Within r²SCAN, an O atom (bonded to 2 Ga and 1 Zn at 1.82 to 1.98 Å) in amorphous In-Ga-Zn oxide (In:Ga:Zn = 1:4:1) (defect-free, quenched sample 2) (remark: such values missed their lab check; a learned potential made the glass; the sign means little, as η is near 1) is found to have a quadrupole coupling C_Q of ¹⁷O of 3.95 MHz and a field-gradient asymmetry η of 0.92.
An O atom (bonded to 3 In and 1 Ga; 3.69 Å from the defect) at an O vacancy holding one H (charge +1; as H on metal; the missing O was bonded to 1 In and 2 Zn; nearest metals Zn at 1.8 Å, In at 2.2 Å, Zn at 2.3 Å, In at 2.8 Å and Ga at 3.1 Å) in amorphous InGaZnO4 generated with a cooling rate of 270 K/ps was studied in LAK on r²SCAN geometries (remark: such values missed their lab check; a learned potential made the glass; includes a lasting rearrangement of the glass), where its quadrupole coupling C_Q of ¹⁷O equals 1.94 MHz.
Within r²SCAN, an O atom (bonded to 4 In at 2.15 to 2.30 Å) in amorphous 4:2:3 indium-gallium-zinc oxide (melt-quench model no. 6, without defects) (remark: such values missed their lab check; a learned potential made the glass) is found to have a quadrupole coupling C_Q of ¹⁷O of 2.34 MHz and a field-gradient asymmetry η of 0.25.
Within HSE06 on r²SCAN geometries, an O atom (bonded to 2 In and 2 Zn; to 3 In and 1 Zn without the defect; 2.25 Å from the defect) at an O vacancy holding two H (charge 0; as two H on metals; the missing O was bonded to 2 In and 1 Zn; nearest metals Zn at 1.9 Å, In at 2.0 Å, In at 2.1 Å, In at 3.1 Å and In at 3.4 Å) in amorphous In-Zn oxide (In:Zn = 1:1) (remark: such values missed their lab check; a learned potential made the glass; includes a lasting rearrangement of the glass) is found to have a quadrupole coupling C_Q of ¹⁷O of 2.94 MHz.
Within HSE06 on r²SCAN geometries, an O atom (bonded to 2 In and 2 Zn; 2.97 Å from the defect) at interstitial H (charge +1; as a hydroxyl; nearest metals Zn at 2.5 Å, Zn at 2.5 Å, In at 2.7 Å, In at 2.9 Å and Zn at 3.1 Å) in non-crystalline In-Zn oxide of metal composition In:Zn = 1:2 (remark: such values missed their lab check; a learned potential made the glass; includes a lasting rearrangement of the glass) is found to have a quadrupole coupling C_Q of ¹⁷O of -2.22 MHz.
An O atom (bonded to 1 In, 1 Ga and 1 Zn at 1.84 to 2.12 Å) (the lower in coupling of 2 such) in amorphous 2:1:1 indium-gallium-zinc oxide (melt-quench model no. 5, without defects) was studied in HSE06 on r²SCAN geometries (remark: such values missed their lab check; a learned potential made the glass), where its quadrupole coupling C_Q of ¹⁷O equals 5.08 MHz.
An O atom (bonded to 1 In and 2 Ga; to 1 In, 2 Ga and 1 Zn without the defect; 3.49 Å from the defect) at an O vacancy (charge +2; the missing O was bonded to 1 Ga and 3 Zn; nearest metals Ga at 2.1 Å, Zn at 2.4 Å, Zn at 2.4 Å, Zn at 2.6 Å and Zn at 2.9 Å) in amorphous 1:3:6 indium-gallium-zinc oxide was studied in r²SCAN (remark: such values missed their lab check; a learned potential made the glass; includes a lasting rearrangement of the glass), where its quadrupole coupling C_Q of ¹⁷O equals 5.13 MHz and its field-gradient asymmetry η equals 0.27.
Within HSE06 on r²SCAN geometries, an O atom (bonded to 1 In and 3 Ga; 2.56 Å from the defect) at an O vacancy holding one H (charge +1; as H on metal; the missing O was bonded to 2 In and 2 Ga; nearest metals Ga at 1.8 Å, Ga at 2.2 Å, In at 2.3 Å, In at 2.7 Å and Ga at 3.5 Å) in non-crystalline In-Ga oxide of metal composition In:Ga = 1:2 (remark: such values missed their lab check; a learned potential made the glass; includes a lasting rearrangement of the glass) is found to have a quadrupole coupling C_Q of ¹⁷O of -2.80 MHz.
Within LAK on r²SCAN geometries, an O atom (bonded to 3 In and 1 Zn; 3.47 Å from the defect) at an O vacancy holding two H (charge +2; as one H on metal and a hydroxyl; the missing O was bonded to 3 In and 1 Ga; nearest metals In at 2.2 Å, In at 2.2 Å, In at 2.3 Å, Ga at 2.4 Å and In at 3.1 Å) in amorphous 4:1:1 indium-gallium-zinc oxide (remark: such values missed their lab check; a learned potential made the glass) is found to have a quadrupole coupling C_Q of ¹⁷O of 2.79 MHz.
An O atom (bonded to 2 In and 1 Ga; 3.23 Å from the defect) at interstitial H (charge +1; as a hydroxyl; nearest metals In at 2.4 Å, In at 2.8 Å, Zn at 2.8 Å, In at 2.8 Å and In at 2.9 Å) in amorphous In-Ga-Zn oxide (In:Ga:Zn = 3:1:1) was studied in r²SCAN (remark: such values missed their lab check; a learned potential made the glass), where its quadrupole coupling C_Q of ¹⁷O equals 5.35 MHz and its field-gradient asymmetry η equals 0.56.
An O atom (bonded to 2 Ga and 1 Zn; 3.31 Å from the defect) at an O vacancy holding two H (charge +2; as one H on metal and a hydroxyl; the missing O was bonded to 1 Ga and 3 Zn; nearest metals Ga at 1.7 Å, Zn at 2.1 Å, Zn at 2.2 Å, Zn at 2.7 Å and Ga at 3.0 Å) in amorphous 1:3:2 indium-gallium-zinc oxide was studied in r²SCAN (remark: such values missed their lab check; a learned potential made the glass; includes a lasting rearrangement of the glass), where its quadrupole coupling C_Q of ¹⁷O equals 6.10 MHz and its field-gradient asymmetry η equals 0.88.
An O atom (bonded to 3 In and 1 Ga at 2.06 to 2.27 Å) in amorphous 10:1:1 indium-gallium-zinc oxide (melt-quench model no. 3, without defects) was studied in LAK on r²SCAN geometries (remark: such values missed their lab check; a learned potential made the glass), where its quadrupole coupling C_Q of ¹⁷O equals -2.44 MHz.
An O atom (bonded to 3 In; 3.28 Å from the defect) at an O vacancy holding two H (charge +2; as one H on metal and a hydroxyl; the missing O was bonded to 2 In, 1 Ga and 1 Zn; nearest metals Zn at 1.9 Å, In at 2.2 Å, Ga at 2.4 Å, In at 2.6 Å and Zn at 3.2 Å) in amorphous In-Ga-Zn oxide (In:Ga:Zn = 2:1:2) was studied in r²SCAN (remark: such values missed their lab check; a learned potential made the glass), where its quadrupole coupling C_Q of ¹⁷O equals 4.98 MHz and its field-gradient asymmetry η equals 0.29.
An O atom (bonded to 1 In and 3 Zn; 2.90 Å from the defect) at an O vacancy (charge +2; the missing O was bonded to 2 In and 2 Zn; nearest metals Zn at 2.3 Å, In at 2.4 Å, Zn at 2.5 Å, In at 2.6 Å and Zn at 3.0 Å) in amorphous In-Ga-Zn oxide (In:Ga:Zn = 5:1:6) was studied in LAK on r²SCAN geometries (remark: such values missed their lab check; a learned potential made the glass), where its quadrupole coupling C_Q of ¹⁷O equals 1.66 MHz.
An O atom (bonded to 3 Ga; 3.49 Å from the defect) at an O vacancy (charge +2; the missing O was bonded to 3 Ga; nearest metals Ga at 2.2 Å, Ga at 2.4 Å, Ga at 2.7 Å, Ga at 3.4 Å and Ga at 3.5 Å) in amorphous Ga2O3 was studied in HSE06 on r²SCAN geometries (remark: such values missed their lab check; a learned potential made the glass), where its quadrupole coupling C_Q of ¹⁷O equals 5.66 MHz.
Within r²SCAN, an O atom (bonded to 1 In and 2 Ga; 3.17 Å from the defect) at interstitial H (charge -1; as a hydroxyl; nearest metals Ga at 2.5 Å, In at 2.7 Å, Ga at 3.2 Å, In at 3.2 Å and Ga at 3.5 Å) in amorphous In-Ga-Zn oxide (In:Ga:Zn = 2:2:1) (remark: such values missed their lab check; a learned potential made the glass; it may ionize in a larger cell; metals trap two of the electrons, and in HSE06 such forms are almost never as stable as charge +1; includes a lasting rearrangement of the glass) is found to have a quadrupole coupling C_Q of ¹⁷O of 5.54 MHz and a field-gradient asymmetry η of 0.82.
Within LAK on r²SCAN geometries, an O atom (bonded to 2 In and 1 Zn; 2.85 Å from the defect) at an O vacancy (charge 0; the missing O was bonded to 1 In, 1 Ga and 2 Zn; nearest metals In at 1.4 Å, Zn at 1.8 Å, Zn at 2.6 Å, Ga at 3.0 Å and Ga at 3.6 Å) in amorphous 3:1:2 indium-gallium-zinc oxide (remark: such values missed their lab check; a learned potential made the glass) is found to have a quadrupole coupling C_Q of ¹⁷O of 5.27 MHz.
An O atom (bonded to 1 In, 1 Ga and 1 Zn; 3.00 Å from the defect) at an O vacancy (charge 0; the missing O was bonded to 1 Ga and 3 Zn; nearest metals Zn at 1.5 Å, Zn at 1.6 Å, Zn at 1.6 Å, Ga at 2.7 Å and In at 3.5 Å) in amorphous In-Ga-Zn oxide (In:Ga:Zn = 1:2:1) was studied in HSE06 on r²SCAN geometries (remark: such values missed their lab check; a learned potential made the glass), where its quadrupole coupling C_Q of ¹⁷O equals 5.56 MHz.
Within LAK on r²SCAN geometries, an O atom (bonded to 2 In and 1 Ga; 3.64 Å from the defect) at an O vacancy holding two H (charge +2; as one H on metal and a hydroxyl; the missing O was bonded to 3 In and 1 Ga; nearest metals In at 2.1 Å, Ga at 2.1 Å, In at 2.4 Å, In at 2.6 Å and In at 3.3 Å) in non-crystalline In-Ga oxide of metal composition In:Ga = 2:1 (remark: such values missed their lab check; a learned potential made the glass) is found to have a quadrupole coupling C_Q of ¹⁷O of 4.77 MHz.
Within r²SCAN with semicore states, an O atom (bonded to 2 In and 1 Ga at 1.88 to 2.24 Å) in non-crystalline In-Ga oxide of metal composition In:Ga = 3:1 (melt-quench model no. 3, without defects) (remark: such values missed their lab check; a learned potential made the glass) is found to have a quadrupole coupling C_Q of ¹⁷O of 3.32 MHz.
An O atom (bonded to 4 In; 3.93 Å from the defect) at an O vacancy holding two H (charge +2; as one H on metal and a hydroxyl; the missing O was bonded to 4 In; nearest metals In at 2.1 Å, In at 2.5 Å, In at 2.8 Å, In at 2.9 Å and In at 3.5 Å) in non-crystalline In2O3 was studied in LAK on r²SCAN geometries (remark: such values missed their lab check; a learned potential made the glass), where its quadrupole coupling C_Q of ¹⁷O equals -2.55 MHz.
Within r²SCAN, an O atom (bonded to 4 Zn; 2.88 Å from the defect) at an O vacancy holding one H (charge -1; as H on metal; the missing O was bonded to 4 Zn; nearest metals Zn at 1.6 Å, Zn at 1.8 Å, Zn at 1.9 Å, Zn at 2.1 Å and Zn at 2.9 Å) in non-crystalline Ga-Zn oxide of metal composition Ga:Zn = 1:2 (remark: such values missed their lab check; a learned potential made the glass; it may ionize in a larger cell; metals trap two of the electrons, and in HSE06 such forms are almost never as stable as charge +1) is found to have a quadrupole coupling C_Q of ¹⁷O of 2.08 MHz and a field-gradient asymmetry η of 0.83.
Within HSE06 on r²SCAN geometries, an O atom (bonded to 2 Ga and 2 Zn; 3.44 Å from the defect) at an O vacancy holding one H (charge -1; as H on metal; the missing O was bonded to 3 Ga; nearest metals Ga at 1.3 Å, Ga at 2.0 Å, Ga at 2.4 Å, Ga at 3.0 Å and Ga at 3.5 Å) in non-crystalline Ga-Zn oxide of metal composition Ga:Zn = 5:1 (remark: such values missed their lab check; a learned potential made the glass; metals trap two of the electrons, and in HSE06 such forms are almost never as stable as charge +1) is found to have a quadrupole coupling C_Q of ¹⁷O of -3.66 MHz.
An O atom (neighbours Ga at 1.83 Å (which has 4 O), Ga at 1.94 Å (5 O), Zn at 2.25 Å (5 O), In at 2.38 Å (6 O); 2.39 Å from the defect) at an O vacancy (charge +2; the missing O was bonded to 2 Ga and 1 Zn; nearest metals Zn at 1.6 Å, Ga at 2.4 Å, Ga at 2.7 Å, Zn at 3.5 Å and Ga at 3.5 Å) in amorphous In-Ga-Zn oxide (In:Ga:Zn = 2:3:1) was studied in LAK on r²SCAN geometries (remark: such values missed their lab check; a learned potential made the glass), where its quadrupole coupling C_Q of ¹⁷O equals -2.94 MHz and its field-gradient asymmetry η equals 0.79.